Task: estimate the PET-OMAD-S (machine-learned potential) result for NbGeO4 (Cmmm) (+2% biaxial strain in the (001) plane).
Answer: strain energy per atom 10.73 meV per atom and average in-plane stress (tensile positive) 7.758 GPa

Task: estimate the SevenNet-0 (machine-learned potential) result for intermetallic Nb₂V₃Fe (R3̄m, No. 166) (biaxially strained by +1.6% in the (0001) plane, cell otherwise fixed).
Answer: strain energy per atom 9.497 meV per atom and average in-plane stress (tensile positive) 6.338 GPa

Q: What does PET-MAD-S 1.6 (machine-learned potential) give for intermetallic WMo₁₁ (Immm, No. 71) (under +5.4% shear between [001] and [010])?
A: The strain energy per atom is 14.26 meV per atom and the shear stress σs is 5.237 GPa.

Task: estimate the DFT-r2SCAN result for intermetallic Ba₂In₅Al₃ (P4̄m2, No. 115) ((001) biaxial strain, ε = +0.75%).
Answer: strain energy per atom 0.655 meV per atom and average in-plane stress (tensile positive) 0.595 GPa